Si(001)-(2×1):Cl surface, apart from the reacting sites, reaction B2H6(g) → BH3* + BH3(g) (dissociative adsorption) at the two atoms of one dimer (bare Si and bare Si), 2.36 nm² cell / RPBE//r2SCAN+rVV10 (remark: not checked against measurements) / pre-reaction adsorption energy, negative when bound 0.08 eV / net reaction energy including product desorption, from separated reactants to separated products 0.25 eV
α-quartz SiO2(0001) surface with 9.7 geminal OH groups per nm², etch step (*O)2SiCl2 + Cl2(g) → (*O)SiCl3 + *OCl (Cl2 breaking the Si-O back bond), 1.44 nm² cell / HSE06-D3(BJ)//r2SCAN+rVV10 with a CCSD(T) cluster correction (remark: not checked against measurements) / initial-state adsorption energy Ead (negative for binding) -0.24 eV / energy of reaction (infinitely separated reactants to product) 2.47 eV